## orthorhombic ordered Si1.5Ge0.5C (No. 25)
DFT-LDA results
N(E) within ~0.4 eV of EF: 0.134 states/eV per atom

## orthorhombic Al9NbTaTi (No. 42)
r2SCAN meta-GGA results
N(E) within ~0.4 eV of EF: 0.256 states/eV per atom

## Cr2SiTe6 (P-3m1)
vdW-DF-cx results
N(E) within ~0.4 eV of EF: 0.498 states/eV per atom
near-EF spin polarization: 36.13 %
largest on-site spin moment: 2.941 μB

## B2 ZnAu (No. 221), Au-site In (In_Au), 25% In substitution
PW91 results
N(E) within ~0.4 eV of EF: 0.268 states/eV per atom